DFT results

## ordered Sn0.5Ge1.5Pb (space group No. 119)
PET-OMat-S (machine-learned potential) results
volume: 32.3 Å³ per atom

## β-Sn3N4 (space group P63/m)
PET-OMat-S (machine-learned potential) results
lowest optical phonon at the zone centre (negative if imaginary): -148.2 cm⁻¹